DFT results

Q: What does r²SCAN+rVV10 give for the (100) surface of antiperovskite Sr3SnO (Pm-3m) (ending in half a plane of Sr2O over SrSn)?
A: The tensile surface stress averaged over directions is 0.7 N/m.

Q: What does DFT (r2SCAN) give for the (131) surface of SrAuSn2 (Cmcm) (ending in Au over Sn)?
A: The work function is 3.72 eV.

Task: estimate the r²SCAN with HSE06 band edges result for Ni<sub>Si</sub> in 15R-silicon carbide (3a (0, 0, 0)).
Answer: transition level above valence band (-1/-2) 2.66 eV and transition level below conduction band (-1/-2) 0.19 eV

Q: What does DFT (r2SCAN) give for the (10-11) face of hexagonal LaSeF (lanthanum fluoride selenide) (#194) (terminated by a half layer of Se, with F beneath, from the bulk band edges)?
A: The ionization energy is 6.08 eV.

Q: What does DFT (r2SCAN) give for BaSi4O9 (P321)?
A: The volume is 11.7 Å³ per atom.

Task: estimate the DFT (r2SCAN) result for monoclinic Ca<sub>2</sub>RhNbO<sub>6</sub>(010) (#14) (terminated by 2 O, with Ca beneath, from the bulk band edges).
Answer: electron affinity 4.01 eV

Task: estimate the DFT (r2SCAN) result for a dilute solid solution of nickel in tetragonal YB<sub>4</sub> (yttrium tetraboride) (#127) (remark: it replaces Y).
Answer: heat of solution at saturation 2.12 eV and change of volume -0.6 Å³ per solute atom

Task: estimate the r²SCAN+rVV10 result for rhombohedral Ba<sub>2</sub>IrGa (#160).
Answer: calculated layer band gap 0.00 eV

Q: What does DFT (r2SCAN) give for rhombohedral KTlO<sub>2</sub>(10-11) (#166) (terminated by a half layer of K, with O beneath)?
A: The filled surface states above valence top is 0.15 eV and the tensile surface stress averaged over directions is 1.1 N/m.

Q: What does r²SCAN with HSE06 band edges give for Al<sub>Zn</sub> in rhombohedral BaZn<sub>3</sub>V<sub>2</sub>O<sub>8</sub>(OH)<sub>2</sub> (#166) (remark: further charges may be stable; By its imaginary polar vibration the perfect crystal would distort at 0 K, and these numbers are for the undistorted form)?
A: The emission width at 300 K (hole capture at charge 0) is 0.76 eV.

Task: estimate the DFT (r2SCAN) result for monoclinic copper niobate(010) (terminated by a half layer of Cu, with O, O, Nb, O, O, Nb, O, O, Cu and O beneath).
Answer: surface energy 1.02 J/m²

Q: What does r²SCAN+rVV10 with HSE06 band edges give for Hf<sub>i</sub> in 1T-hafnium diselenide (remark: further charges may be stable)?
A: The unpaired electrons (charge +4) is 0.00, the unpaired electrons (charge +3) is 1 and the unpaired electrons (charge +2) is 0.00.

Q: What does r²SCAN with HSE06 band edges give for monoclinic Ag<sub>2</sub>SO<sub>3</sub> (silver sulfite) (#14) (remark: only lower bounds)?
A: The p type limit above valence band is 0.14 eV and the n type limit below conduction band is 2.21 eV.

Q: What does r²SCAN with HSE06 band edges give for Li on Zn's site in Ca5ZnO6 (C2/m) (remark: further charges may be stable)?
A: The unpaired electrons (charge 0) is 1 and the unpaired electrons (charge -1) is 0.00.

Task: estimate the hybrid DFT (HSE06) result for orthorhombic ordered W<sub>0.5</sub>Mo<sub>0.5</sub>O<sub>3</sub>(100) (#38) (terminated by a half layer of O, with MoO<sub>2</sub> beneath, from the bulk band edges).
Answer: ionization energy 8.49 eV

Task: estimate the r²SCAN+U result for orthorhombic MgVO<sub>3</sub> (#63).
Answer: magnetic moment 0.00 μB per atom

Task: estimate the r²SCAN+rVV10 with HSE06 band edges result for S<sub>Cd</sub> in orthorhombic ordered CdTe<sub>0.75</sub>S<sub>0.25</sub> (#31) (2a (0, 0.83, 0.46)) (remark: further charges may be stable).
Answer: zero phonon line (hole capture at charge -2) 1.07 eV, relaxation energy (hole capture at charge -2) 0.24 eV, mean phonon energy (hole capture at charge -2) 13 meV, lower bound on the Huang Rhys factor (hole capture at charge -2) 19.2, classical barrier to nonradiative capture (hole capture at charge -2) 0.70 eV and emission peak if radiative (hole capture at charge -2) 0.82 eV

Q: What does r²SCAN+rVV10 give for the (101) surface of AgMg2InTe4 (I-42m) (ending in half a plane of Ag over Te)?
A: The surface energy is 0.50 J/m².

Q: What does r²SCAN with HSE06 band edges give for Zr<sub>Sc</sub> in wolframite-type scandium tantalate (#13)?
A: The emission width at 300 K (hole capture at charge 0) is 0.66 eV.

Task: estimate the r²SCAN with HSE06 band edges result for O vacancy in YScO3 (Pnma) (site 8d at 0.19 0.57 0.69) (remark: further charges may be stable).
Answer: unpaired electrons (charge +2) 0.00, unpaired electrons (charge +1) 1, unpaired electrons (charge 0) 0.00, unpaired electrons (charge -1) 1 and unpaired electrons (charge -2) 0.00

Q: What does r²SCAN+rVV10 with HSE06 band edges give for Al<sub>Zn</sub> in cubic ordered Cd<sub>0.25</sub>Zn<sub>0.75</sub>Te (#215)?
A: The transition level above valence band (+1/0) is 2.02 eV and the transition level below conduction band (+1/0) is 0.02 eV.

Task: estimate the DFT (r2SCAN) result for a random alloy of Lu0.25Bi0.75VO4 (I41/a).
Answer: volume 12.3 Å³ per atom

Q: What does r²SCAN+U give for monoclinic MnSe<sub>2</sub>O<sub>5</sub>(001) (#15) (Se-terminated, with O beneath)?
A: The tensile surface stress averaged over directions is 1.2 N/m.

Q: What does r²SCAN+rVV10 with HSE06 band edges give for Zn on Mg's site in MgTe (F-43m) (in the growth that favours it most)?
A: The formation energy with Fermi level in mid gap is 0.15 eV.